{"formula": "hexagonal InBN2", "sg": "P-62m", "xc": "rev-vdW-DF2", "lowest optical phonon at the zone centre (negative if imaginary) [cm⁻¹]": -207.9}
{"formula": "Ru", "case": "+2.25% shear strain between [0001] and [1-100]", "xc": "MACE-MPA-0 (machine-learned potential)", "lowest optical phonon at the zone centre (negative if imaginary) [cm⁻¹]": 175.0}
{"formula": "monoclinic ordered Si0.5Ge0.5", "sg": "P21/m", "case": "+2.4% biaxial strain in the (001) plane, other dimensions held", "xc": "GFN1-xTB (tight binding)", "lowest optical phonon at the zone centre (negative if imaginary) [cm⁻¹]": 73.11}
{"formula": "rhombohedral Sb2Te3", "sg": "R-3m", "case": "+1.5% uniaxial strain along [11-20]", "xc": "PBE+D3(BJ)", "lowest optical phonon at the zone centre (negative if imaginary) [cm⁻¹]": 52.07}
{"formula": "cubic ordered Mg2Sn0.5Si0.5O4", "sg": "F-43m", "case": "+3% biaxial strain in the (001) plane", "xc": "DFT (PBE)", "lowest optical phonon at the zone centre (negative if imaginary) [cm⁻¹]": 127.3, "mean electronic relative permittivity": 3.429, "long-wavelength refractive index (mean over directions)": 1.852, "birefringence (extraordinary less ordinary index)": -0.024}
{"formula": "cubic ordered Ca0.5Sr0.5SnO3", "sg": "Fm-3m", "xc": "MACE-MPA-0+D3(BJ) (machine-learned potential)", "lowest optical phonon at the zone centre (negative if imaginary) [cm⁻¹]": -221.8}
{"formula": "monoclinic ordered Sc0.75Al0.25N", "sg": "C2/m", "case": "-2.4% biaxial strain in the (001) plane, other dimensions held", "xc": "DFT (PBEsol)", "lowest optical phonon at the zone centre (negative if imaginary) [cm⁻¹]": 216.8}
{"formula": "rhombohedral AgInTe2", "sg": "R-3m", "xc": "DFT (PBEsol)", "lowest optical phonon at the zone centre (negative if imaginary) [cm⁻¹]": 56.04}
{"formula": "hexagonal ordered BaCuP0.5Sb0.5", "sg": "P-6m2", "xc": "PET-OMAD-S (machine-learned potential)", "lowest optical phonon at the zone centre (negative if imaginary) [cm⁻¹]": 66.43}
{"formula": "TeMoO6", "sg": "P6/mmm", "xc": "PET-OMAD-S (machine-learned potential)", "lowest optical phonon at the zone centre (negative if imaginary) [cm⁻¹]": -307.8}
{"formula": "rhombohedral ordered Na0.5Li0.5Cl0.5Br0.5", "sg": "R3m", "case": "-2.25% uniaxial strain along [0001], other dimensions held", "xc": "DFT (PBE)", "lowest optical phonon at the zone centre (negative if imaginary) [cm⁻¹]": 86.15, "mean electronic relative permittivity": 2.927, "long-wavelength refractive index (mean over directions)": 1.711, "birefringence (extraordinary less ordinary index)": -0.012}
{"formula": "hexagonal close-packed Zr", "case": "-2.4% biaxial strain in the (0001) plane", "xc": "DFT-LDA", "lowest optical phonon at the zone centre (negative if imaginary) [cm⁻¹]": 34.62}
{"formula": "orthorhombic Ga2S2Se", "sg": "Imm2", "case": "+1.2% biaxial strain in the (100) plane", "xc": "DFT (PBE)", "lowest optical phonon at the zone centre (negative if imaginary) [cm⁻¹]": 43.81}
{"formula": "perovskite KNiF3", "case": "+1.5% biaxial strain in the (001) plane, other dimensions held", "xc": "PBEsol+U", "remark": "not the ground state", "lowest optical phonon at the zone centre (negative if imaginary) [cm⁻¹]": 114.9}
{"formula": "CdCl2-type NiCl2", "sg": "R-3m", "xc": "r2SCAN+rVV10", "lowest optical phonon at the zone centre (negative if imaginary) [cm⁻¹]": 176.8}
{"formula": "rhombohedral AgNiAsCl", "sg": "R3m", "xc": "PET-OMat-S (machine-learned potential)", "lowest optical phonon at the zone centre (negative if imaginary) [cm⁻¹]": 25.34}
{"formula": "rhombohedral AuAlTe2", "sg": "R-3m", "xc": "PET-MAD-S 1.6 (machine-learned potential)", "lowest optical phonon at the zone centre (negative if imaginary) [cm⁻¹]": 35.12}
{"formula": "alpha-Ti", "sg": "P63/mmc", "case": "+2.25% uniaxial strain along [0001], other dimensions held", "xc": "EAM (force field)", "lowest optical phonon at the zone centre (negative if imaginary) [cm⁻¹]": 141.3}
{"formula": "trigonal SiH", "sg": "P-3m1", "case": "-3% biaxial strain in the (0001) plane", "xc": "PET-MAD-S 1.6+D3(BJ) (machine-learned potential)", "lowest optical phonon at the zone centre (negative if imaginary) [cm⁻¹]": 416.0}
{"formula": "rhombohedral LaBi2FeO6", "sg": "R3", "xc": "PET-OMat-S (machine-learned potential)", "lowest optical phonon at the zone centre (negative if imaginary) [cm⁻¹]": 75.49}
{"formula": "PbGe2Te3", "sg": "P-3m1", "xc": "DFT (PBEsol)", "lowest optical phonon at the zone centre (negative if imaginary) [cm⁻¹]": -36.02}
{"formula": "tetragonal ZrGeTe", "sg": "P4/nmm", "case": "-1.2% uniaxial strain along [001]", "xc": "r2SCAN+rVV10", "lowest optical phonon at the zone centre (negative if imaginary) [cm⁻¹]": 88.01}
{"formula": "CoPt2Ni", "sg": "Pmmm", "xc": "EAM (force field)", "lowest optical phonon at the zone centre (negative if imaginary) [cm⁻¹]": 72.95}
{"formula": "tetragonal Sc2ZnSi", "sg": "P4/mmm", "xc": "SevenNet-l3i5 (machine-learned potential)", "lowest optical phonon at the zone centre (negative if imaginary) [cm⁻¹]": 103.2}
{"formula": "tetragonal ordered ZnS0.5Se0.5", "sg": "P-4m2", "case": "-1.2% uniaxial strain along [001]", "xc": "DFT (PBE)", "lowest optical phonon at the zone centre (negative if imaginary) [cm⁻¹]": 80.30, "mean electronic relative permittivity": 6.606, "long-wavelength refractive index (mean over directions)": 2.570}
{"formula": "orthorhombic GeTiCSn", "sg": "Pmm2", "xc": "PET-OMat-S (machine-learned potential)", "lowest optical phonon at the zone centre (negative if imaginary) [cm⁻¹]": 47.96}
{"formula": "RuCoAl2", "sg": "P4/mmm", "case": "+4.5% shear strain between [110] and [001]", "xc": "DFT (PBEsol)", "lowest optical phonon at the zone centre (negative if imaginary) [cm⁻¹]": 181.6}
{"formula": "tetragonal Hf2Ag", "sg": "I4/mmm", "xc": "DFT (PBEsol)", "lowest optical phonon at the zone centre (negative if imaginary) [cm⁻¹]": 109.4}
{"formula": "La2NP", "sg": "R-3m", "case": "-1% biaxial strain in the (0001) plane", "xc": "DFT (PBE)", "lowest optical phonon at the zone centre (negative if imaginary) [cm⁻¹]": -101.8}
{"formula": "monoclinic InCu7O4", "sg": "C2/m", "case": "+2.25% biaxial strain in the (001) plane", "xc": "DFT (PBEsol)", "lowest optical phonon at the zone centre (negative if imaginary) [cm⁻¹]": 32.52}
{"formula": "TiTaC2", "sg": "P4/mmm", "case": "+1% uniaxial strain along [100]", "xc": "DFT (PBEsol)", "lowest optical phonon at the zone centre (negative if imaginary) [cm⁻¹]": 239.3}
{"formula": "CsCl-type RuSi", "case": "-3% uniaxial strain along [001]", "xc": "RPBE", "lowest optical phonon at the zone centre (negative if imaginary) [cm⁻¹]": 230.4}